{"formula": "CsAgGeF6", "sg": "P312, no. 149", "xc": "HSE06", "formation energy [eV per atom]": -2.45}
{"formula": "Ti6Co5Ir", "sg": "Immm", "case": "-2% uniaxial strain along [010]", "xc": "r2SCAN", "volume [Å³ per atom]": 13.5}
{"formula": "DyIBr", "sg": "P2_1/m, no. 11", "case": "same cell size and shape as LaIBr", "xc": "TM", "density of states within about 0.2 eV of the Fermi level [states/eV per atom]": 2.120, "spin polarisation near the Fermi level [%]": -79.86, "largest spin moment on one atom [μB]": 4.118}
{"formula": "NbMoCo8Al2", "sg": "P3m1, no. 156", "xc": "LDA", "density of states within about 0.4 eV of the Fermi level [states/eV per atom]": 1.348, "spin polarisation near the Fermi level [%]": -3.88, "largest spin moment on one atom [μB]": 0.427}
{"formula": "1T-niobium diselenide", "sg": "P-3m1, no. 164", "case": "[11-20] axis strained uniaxially by -1.2%", "xc": "N12-SX", "calculated band gap [eV]": 0.00, "experiment": "unstrained NbSe2 (P63/mmc): band gap = 0 eV (a metal, no gap)"}
{"formula": "Ca2CrO3Br", "sg": "P4/nmm", "xc": "LDA", "remark": "not the ground state", "largest spin moment on one atom [μB]": 2.846}
{"formula": "TiHf2VO8", "sg": "C222, no. 21", "case": "under biaxial strain of -2% in the (100) plane", "xc": "WC", "net magnetic moment [μB per atom]": 0.08}
{"formula": "TiVSTe3", "sg": "P3m1, no. 156", "xc": "HSE06", "density of states within about 0.2 eV of the Fermi level [states/eV per atom]": 0.268, "spin polarisation near the Fermi level [%]": 30.78, "largest spin moment on one atom [μB]": 1.813}